crystal & system & theory & remark & result \\
\hline
non-crystalline InGaZnO$_{4}$ & In atom (bonded to 5 O; 3.31 Å from the defect) at interstitial H (charge +1; as a hydroxyl; nearest metals Zn at 2.4 Å, Zn at 2.5 Å, Zn at 2.6 Å, In at 2.7 Å and Zn at 2.9 Å) & LAK on r2SCAN geometries & such values missed their lab check, which had only other elements; a learned potential made the glass; includes a lasting rearrangement of the glass & indium-115 quadrupolar coupling C_Q 179 MHz \\
amorphous In-Ga mixed oxide with a molar In-to-Ga ratio of 3:1 & In atom (bonded to 6 O; 3.63 Å from the defect) at an O vacancy holding one H (charge +1; as H on metal; the missing O was bonded to 2 In and 2 Ga; nearest metals Ga at 2.0 Å, In at 2.1 Å, Ga at 2.3 Å, In at 2.7 Å and Ga at 3.3 Å) & HSE06 on r2SCAN geometries & such values missed their lab check, which had only other elements; a learned potential made the glass & indium-115 quadrupolar coupling C_Q -102 MHz \\
non-crystalline In$_{2}$O$_{3}$ & In atom (bonded to 6 O; 3.24 Å from the defect) at interstitial H (charge -1; as a hydroxyl; nearest metals In at 2.7 Å, In at 2.8 Å, In at 2.9 Å, In at 3.0 Å and In at 3.1 Å) & r2SCAN & such values missed their lab check, which had only other elements; a learned potential made the glass; it may ionize in a larger cell; metals trap two of the electrons, and in HSE06 such forms are almost never as stable as charge +1 & indium-115 quadrupolar coupling C_Q 94 MHz; η (EFG) 0.41 \\
amorphous phase of In-Ga-Zn-O with 4:2:3 cation stoichiometry & In atom (bonded to 6 O; 2.81 Å from the defect) at interstitial H (charge -1; as a hydroxyl; nearest metals Zn at 2.3 Å, Zn at 2.5 Å, Zn at 2.7 Å, In at 2.7 Å and In at 2.8 Å) & r2SCAN & such values missed their lab check, which had only other elements; a learned potential made the glass; it may ionize in a larger cell; metals trap two of the electrons, and in HSE06 such forms are almost never as stable as charge +1 & indium-115 quadrupolar coupling C_Q 188 MHz; η (EFG) 0.53 \\
amorphous phase of In-Ga-Zn-O with 5:1:6 cation stoichiometry & In atom (bonded to 4 O; to 5 O without the defect; 2.54 Å from the defect) at an O vacancy holding one H (charge +1; as H on metal; the missing O was bonded to 2 In and 2 Zn; nearest metals Zn at 2.0 Å, In at 2.3 Å, Zn at 2.4 Å, In at 2.5 Å and Zn at 2.9 Å) & r2SCAN & such values missed their lab check, which had only other elements; a learned potential made the glass & indium-115 quadrupolar coupling C_Q 353 MHz; η (EFG) 0.29 \\
amorphous phase of In-Ga-Zn-O with 2:1:1 cation stoichiometry & In atom (bonded to 5 O; 3.83 Å from the defect) at an O vacancy holding one H (charge +1; as H on metal; the missing O was bonded to 1 In, 1 Ga and 1 Zn; nearest metals Ga at 1.7 Å, Zn at 2.1 Å, In at 2.1 Å, In at 3.6 Å and In at 3.8 Å) & LAK on r2SCAN geometries & such values missed their lab check, which had only other elements; a learned potential made the glass & indium-115 quadrupolar coupling C_Q -232 MHz \\
amorphous In-Ga mixed oxide with a molar In-to-Ga ratio of 1:2 & In atom (bonded to 6 O; 2.83 Å from the defect) at interstitial H (charge -1; as a hydroxyl; nearest metals Ga at 2.5 Å, In at 2.6 Å, Ga at 2.6 Å, In at 2.8 Å and Ga at 2.9 Å) & r2SCAN & such values missed their lab check, which had only other elements; a learned potential made the glass; metals trap two of the electrons, and in HSE06 such forms are almost never as stable as charge +1; includes a lasting rearrangement of the glass & indium-115 quadrupolar coupling C_Q 131 MHz; η (EFG) 0.77 \\
amorphous In-Ga-Zn oxide (In:Ga:Zn = 10:1:1) & In atom (neighbours O at 2.10, 2.11, 2.15, 2.27 and 2.34 Å; H at 1.89 Å; nearest metal Zn at 2.93 Å; 1.89 Å from the defect) at interstitial H (charge -1; as H on metal; nearest metals In at 1.9 Å, In at 1.9 Å, In at 2.4 Å, Zn at 2.7 Å and In at 3.0 Å) & LAK on r2SCAN geometries & such values missed their lab check, which had only other elements; a learned potential made the glass; usually not the lowest form at this charge & indium-115 quadrupolar coupling C_Q 267 MHz; η (EFG) 0.33 \\